* amorphous In-Ga oxide (In:Ga = 1:1), O atom (bonded to 3 In and 1 Ga; 3.97 Å from the defect) at an O vacancy (charge +2; the missing O was bonded to 2 In and 1 Ga; nearest metals In at 2.1 Å, In at 2.7 Å, Ga at 3.0 Å, Ga at 3.0 Å and Ga at 3.2 Å): HSE06 on r2SCAN geometries (remark: such values missed their lab check; a learned potential made the glass; includes a lasting rearrangement of the glass) quadrupole coupling C_Q of ¹⁷O 1.80 MHz
* amorphous GaZnO_x (Ga/Zn = 1/2), O atom (bonded to 1 Ga and 3 Zn; 2.86 Å from the defect) at an O vacancy (charge 0; the missing O was bonded to 1 Ga and 2 Zn; nearest metals Ga at 1.5 Å, Zn at 1.5 Å, Zn at 1.9 Å, Ga at 3.0 Å and Zn at 3.3 Å): LAK on r2SCAN geometries (remark: such values missed their lab check; a learned potential made the glass) quadrupole coupling C_Q of ¹⁷O -1.99 MHz
* a-InGaZnO (In:Ga:Zn = 4:1:1), O atom (bonded to 1 In and 2 Ga; 2.21 Å from the defect) at interstitial H (charge +1; as a hydroxyl; nearest metals Zn at 2.4 Å, Zn at 2.5 Å, In at 2.6 Å, Ga at 2.6 Å and Ga at 2.8 Å): r2SCAN meta-GGA (remark: such values missed their lab check; a learned potential made the glass) quadrupole coupling C_Q of ¹⁷O 5.47 MHz, field-gradient asymmetry η 0.75
* amorphous In-Ga-Zn oxide (In:Ga:Zn = 4:2:3), O atom (bonded to 1 In, 1 Ga and 1 Zn; 3.27 Å from the defect) at an O vacancy holding one H (charge -1; as H on metal; the missing O was bonded to 1 In, 1 Ga and 2 Zn; nearest metals Ga at 1.7 Å, Zn at 1.9 Å, Zn at 1.9 Å, In at 2.6 Å and Ga at 3.2 Å): HSE06 on r2SCAN geometries (remark: such values missed their lab check; a learned potential made the glass; metals trap two of the electrons, and in HSE06 such forms are almost never as stable as charge +1) quadrupole coupling C_Q of ¹⁷O 4.59 MHz